Q: What does HSE06 (relaxed in HSE06) give for low-density amorphous InGaZnO4 (5.24 g/cm³) with one O atom replaced by F (where the host O had one 1.82 Å bond to Ga and two bonds to In of 2.15 and 2.19 Å) (remark: a learned potential made the glass; not checked against measurements; one site in one model)?
A: The Fermi level, counted upwards from the conduction band minimum, at which the ion takes two electrons and parts into a neutral O vacancy and a distant ion (charge +1) is 0.51 eV.

Q: What does r²SCAN give for fluorine substituting for oxygen in amorphous indium zinc oxide with In:Zn = 1:3 (O site originally coordinated by four Zn atoms at 1.92, 1.96, 1.99 and 2.02 Å) (remark: a learned potential made the glass; not checked against measurements; one site in one model; includes a lasting rearrangement of the glass)?
A: The Fermi level, counted upwards from the conduction band minimum, at which the ion takes two electrons and parts into a neutral O vacancy and a distant ion (charge +1) is 0.94 eV.

Q: What does HSE06 (relaxed in HSE06) give for substitutional F at the O site in a-InGaZnO with In:Ga:Zn = 5:1:6 (on a threefold-coordinated O site with Zn (1.90, 1.93 Å) and In (2.09 Å) neighbors in the pristine host) (remark: a learned potential made the glass; not checked against measurements; one site in one model; includes a lasting rearrangement of the glass)?
A: The Fermi level, counted upwards from the conduction band minimum, at which the ion takes two electrons and parts into a neutral O vacancy and a distant ion (charge +1) is 0.78 eV.

Q: What does DD-PBE0 give for substitutional F at the O site in a-InGaZnO with In:Ga:Zn = 4:2:3 (where the host O had one 1.85 Å bond to Ga and two bonds to In of 2.09 and 2.14 Å) (remark: a learned potential made the glass; not checked against measurements; one site in one model)?
A: The Fermi level, counted upwards from the conduction band minimum, at which the ion takes two electrons and parts into a neutral O vacancy and a distant ion (charge +1) is 0.48 eV.